Calculated properties

Crystal	Space group	Case	Theory	Remark	Result
standard-density a-SiO2 network prepared by the bond-switch technique	-	one CH4 molecule, static geometry at the minimum-energy site of one simulation cell, centre 3.07 Å from the closest atom of the guest-free glass, closest contact H···O = 2.56 Å	r2SCAN+rVV10	the glass is a bond-switching model	harmonic wavenumber of the guest with the glass held still (7th highest mode) 1320 cm-1; harmonic wavenumber of the guest with the glass held still (8th highest mode) 1320 cm-1; harmonic wavenumber of the guest with the glass held still (9th highest mode) 1310 cm-1; harmonic wavenumber of the guest with the glass held still (10th highest mode) 260 cm-1; harmonic wavenumber of the guest with the glass held still (11th highest mode) 230 cm-1; harmonic wavenumber of the guest with the glass held still (12th highest mode) 200 cm-1
HfRh3	Pm-3m	r2SCAN structure	hybrid DFT (HSE06)	-	ballistic conductance per area (across the (001) plane) 0.884 ×10¹⁵ S/m²; ballistic conductance per area (across the (110) plane) 0.922 ×10¹⁵ S/m²; ballistic conductance per area (across the (111) plane) 0.960 ×10¹⁵ S/m²
threefold-coordinated Si atom (O_3≡Si•) near the interface of SiO2 on Si(001) (model 3)	-	3.6 Å into the amorphous SiO2 from interface 2, total charge 0, reaction: Si• + HCl → Si-Cl + H	hybrid DFT (HSE06)	one path at one site in one model; the released atom ends up bonded, not free; not checked against measurements	energy of the initial state relative to the neutral dangling bond alone and HCl in the gas -0.06 eV; energy of the transition state relative to the neutral dangling bond alone and HCl in the gas 0.36 eV; reaction energy from separated reactants to separated products -0.37 eV
Nb(110) with 3.3 F per nm² on its terrace	-	etch step *NbOF2 + *F → NbOF3(g) (the Nb is an adatom, and takes F from the terrace), 1.23 nm² cell	transition-state theory on rev-vdW-DF2//r2SCAN+rVV10	not checked against measurements; its electronic state is in doubt; the products lie above the transition state	log10 of the rate constant of crossing the barrier in s⁻¹ (25 °C) 2.5; log10 of the rate constant of crossing the barrier in s⁻¹ (250 °C) 6.8; log10 of the rate constant of crossing the barrier in s⁻¹ (600 °C) 9.2
monoclinic gallium sesquioxide	-	substitutional C on the O site (C_O), O sublattice position coordinated by 3 Ga atoms, mean separation 1.87 Å, total spin magnetization 1 μB (charge state +1), 0 μB (charge state 0)	DFT (r2SCAN)	one charge is never the lowest (negative U)	mass-weighted displacement ΔQ between the charge states (+1/0) 2.29 amu^½ Å; largest displacement of an atom between the charge states (+1/0) 0.19 Å
substitutional Zn on the Mo site in freestanding 2H-MoS2 monolayer	-	-	hybrid DFT (HSE06)	not checked against measurements	formation energy when neutral (from hcp Zn and bcc Mo) 5.86 eV
CCHCO(a) → CHC(a) + CO(a) on the molybdenum (110) surface	-	-	rev-vdW-DF2	-	C-C distance in the transition state (breaking bond) 1.78 Å; magnitude of the transition state's imaginary frequency (rigid slab) 326 cm-1; net Bader charge on the adsorbate in the transition state -1.99 e; zero-point correction to the forward barrier -0.07 eV
monocation [Ru(C2H3O2)(OH)(H2O)4]⁺ in water solution	-	octahedral, doublet, ligand bound by 1 carboxyl O; ligand, in any protonation state: acetate	B3LYP-D4/C-PCM with no outer waters	a structure keeps a stray imaginary mode	highest harmonic wavenumber 3806 cm-1
(In, Nb) co-doped monoclinic HfO2 (P21/c) with 6.25% In and 6.25% Nb on the cation sites	-	0 GPa, Hf28In2Nb2O64 quasirandom supercell, single configuration	DFT (PBEsol)	-	mean static permittivity (at fixed strain) 19.3; lowest principal static permittivity (at fixed strain) 15.6; middle principal static permittivity (at fixed strain) 20.2; highest principal static permittivity (at fixed strain) 22.1
H-terminated Si(001)-(2×1)	-	band of the scissor of SiH2 bonded to two Si (one mode per cell) at the reacting site before the step H* + H* → H2(g) (with one atom from each of two neighbouring top atoms that aren't dimerised (SiH-H and GeH-H); each site atom also has an outer H), A_cell = 2.4 nm²	DFT (PBEsol)	-	harmonic wavenumber 852 cm-1
the gas-phase ligand exchange IrCp(CO)2 + Al(CH3)3 → Ir(CH3)(CO)2 + Al(CH3)2Cp	-	-	PBE0-D3(BJ) on a saddle from the learned potential OrbMol-v2	not checked against measurements; DFT didn't confirm this saddle	transition-state electronic energy relative to the separated reactants (singlet path, step 2 of 2) -4.8 kJ/mol
phosphorus-doped SiGe (F-43m) with a dopant concentration of 7.3×10²⁰ atoms/cm³ (3.12% of the silicon replaced)	-	atomically ordered alloy, neutral dopants on a regular lattice, r2SCAN cell of the dopant-free crystal, SOC off	LAK on r2SCAN geometries	not checked against measurements	energy of the conduction valley at L relative to the band edge (undoped host) 0.451 eV; change on doping in the energy of the conduction valley at L relative to the band edge -0.025 eV
tetragonal tantalum trialuminide	I4/mmm	D022 structure, in tension along [001], other stresses relaxed	DFT (r2SCAN)	past the first instability in r2SCAN	transverse strain (along [100], at 17.5% tensile strain) -1.5 %; transverse strain (along [100], at 20% tensile strain) -1.6 %; transverse strain (along [100], at 22.5% tensile strain) -1.7 %; transverse strain (along [100], at 25% tensile strain) -1.8 %; transverse strain (along [100], at 27.5% tensile strain) -1.9 %; transverse strain (along [100], at 30% tensile strain) -2.0 %
gas-phase dissociation Si(iPr)F2⁻ → SiF2 + iPr⁻	-	-	ωB97M-V//ωB97X-D3(BJ)	not checked against measurements	dissociation energy at 0 K 3.38 eV
orthorhombic NiMgGe	Pnma	J ∥ [100] on (010), single crystal, Fuchs-Sondheimer-type diffuse surfaces with p = 0	r2SCAN + a Boltzmann size-effect model	not checked against measurements; its bulk resistivity comes from a calculation that missed its lab check	thin-film resistivity at 295 K (5 nm thick) 57.6 μΩ cm; thin-film resistivity at 295 K (10 nm thick) 44.9 μΩ cm; thin-film resistivity at 295 K (20 nm thick) 37.7 μΩ cm
amorphous In-Ga-Zn oxide (In:Ga:Zn = 3:1:1)	-	In atom (bonded to 5 O; 3.54 Å from the defect) at an O vacancy (charge +2; the missing O was bonded to 2 In and 2 Zn; nearest metals In at 2.2 Å, In at 2.3 Å, Zn at 2.4 Å, Zn at 2.8 Å and Zn at 3.0 Å)	DFT (r2SCAN)	such values missed their lab check, which had only other elements; a learned potential made the glass	quadrupole coupling C_Q of ¹¹⁵In -120 MHz; field-gradient asymmetry η 0.70
ZrO2 (polar orthorhombic Pca2₁) doped with Mg on 3.12% of the cation sublattice and charge-balanced by vacancies on 1.56% of O sites	-	zero stress, one Zr31MgO63 SQS supercell, coherent switching, oxygen moving across the cation planes, Pbcm pathway	HSE06 on r2SCAN+rVV10 geometries	not checked against measurements	switching barrier 155.0 meV per formula unit
dissociation of adsorbed CH3CHCH2 into adsorbed CH2CHCH2 and an adsorbed H atom on Si-terminated IrSi(011) (axes b < a < c)	-	-	harmonic transition-state theory on rev-vdW-DF2	this method missed its lab check on barriers	log10 of the forward rate constant in s⁻¹ (200 °C) 7.5; log10 of the forward rate constant in s⁻¹ (300 °C) 8.6; log10 of the forward rate constant in s⁻¹ (400 °C) 9.3; log10 of the backward rate constant in s⁻¹ (300 °C, per site at unit coverages) 6.5; log10 of the reaction probability per collision from the gas (300 °C) -0.2
B2 AgY	-	r²SCAN geometry	r2SCAN + Boltzmann transport with a constant relaxation time	this method missed its lab check on Hall coefficients for a constant mean free path	ordinary weak-field Hall coefficient at 295 K (negative if electron-like) 1.00 ×10⁻¹⁰ m³/C
non-crystalline In–Ga–Zn oxide with [In]:[Ga]:[Zn] = 1:3:2	-	Ga atom (bonded to 5 O; to 6 O without the defect; 3.88 Å from the defect) at interstitial H (charge -1; as H on metal; nearest metals In at 1.8 Å, Zn at 2.0 Å, In at 2.8 Å, Ga at 2.9 Å and Zn at 3.2 Å)	DFT (r2SCAN)	such values missed their lab check; a learned potential made the glass; usually not the lowest form at this charge	quadrupole coupling C_Q of ⁷¹Ga 19.9 MHz; field-gradient asymmetry η 0.41
SiOC(CF3)(CHC(CF3)(O))/Ir(111)	-	-	rev-vdW-DF2	this method missed its lab check; some starts fell apart, so it may be short-lived	formation energy (against H2O(g), CH4(g), SiH4(g), HF(g) and H2(g)) 6.62 eV
HCO(ads) → CH(ads) + O(ads) on CoSi2(110) with mixed Co/Si termination	-	-	optB88-vdW//rev-vdW-DF2	the same calculation in rev-vdW-DF2 missed its lab check	activation barrier from the adsorbed reactant 0.46 eV
amorphous Al2O3 with one added Ir atom	-	for q = -1, averaged over cells with only the lowest-energy site of each counted	DFT (r2SCAN)	this method missed its lab check; a learned potential made the glass	distance from Ir to its nearest atom 2.07 Å
pre-reaction complex for the gas-phase abstraction reaction AlH(CH3)2 + CH3 → AlH(CH2)(CH3) + CH4	-	multiplicity = 2	r2SCAN-D4//ωB97X-D3(BJ)	not checked against measurements	enthalpy at 298 K relative to the separated reactants -30.0 kJ/mol
amorphous In-Ga-Zn oxide (In:Ga:Zn = 4:1:1)	-	Ga atom (bonded to 4 O; to 5 O without the defect; 2.85 Å from the defect) at interstitial H (charge +1; as a hydroxyl; nearest metals Ga at 2.4 Å, In at 2.7 Å, In at 2.7 Å, Ga at 2.9 Å and Ga at 3.1 Å)	DFT (r2SCAN)	such values missed their lab check; a learned potential made the glass	quadrupole coupling C_Q of ⁷¹Ga 18.2 MHz; field-gradient asymmetry η 0.17
cubic germanium	Fd-3m	under uniaxial compression along [100], all other stress components relaxed	DFT (r2SCAN)	-	Young's modulus (at small strain) 102 GPa
AlClI3* → AlI3* + Cl* on the Al-terminated θ-CuAl2(001) surface	-	-	rev-vdW-DF2	this method puts whole depositions too far uphill; an adsorbate has partly split	reaction energy (each species adsorbed separately) -0.19 eV
gas-phase reaction Rh(hfac)(C2H4)2 + H2 → RhH(C2H4)2 + Hhfac	-	hfac: hexafluoroacetylacetonato	r2SCAN-D4//PBE0-D3(BJ)	not checked against measurements; the saddle lies below the separated products; oxidative addition wasn't searched	activation enthalpy at 298 K (one step, from separated reactants) 102.5 kJ/mol
gas-phase reaction e + HfClBr → HfBr + Cl⁺ + 2e	-	-	B2GP-PLYP-D3(BJ)//ωB97X-D3(BJ)	not checked against measurements; spin-contaminated	thermochemical threshold energy at 0 K 18.17 eV
InGaZnO4 quenched into the amorphous state at 3 K ps⁻¹	-	O atom (bonded to 1 In, 1 Ga and 2 Zn; to 1 In, 1 Ga and 1 Zn without the defect; 3.80 Å from the defect) at an O vacancy (charge 0; the missing O was bonded to 1 In and 2 Ga; nearest metals Ga at 1.7 Å, In at 1.9 Å, Ga at 2.4 Å, In at 3.3 Å and Ga at 3.4 Å)	DFT (r2SCAN)	not checked against measurements; a learned potential made the glass; with the core hole its sign may differ	initial-state O 1s binding-energy shift (relative to its element's mean in the defect-free film) 0.03 eV; initial-state O 1s binding-energy shift (relative to the same atom without the defect) 0.05 eV
SiCl2SiCl3 on Ni/Si-terminated NiSi(111)	-	-	RPBE//rev-vdW-DF2	the same calculation in rev-vdW-DF2 missed its lab check	formation energy (against HCl(g), SiH4(g) and H2(g)) -3.65 eV
cubic copper	Fm-3m	under [100] uniaxial tensile stress	DFT (PBEsol)	the same calculation in r2SCAN missed its lab check; in r2SCAN an instability sets in before the peak	ideal tensile strength (first peak of the true stress) 29.4 GPa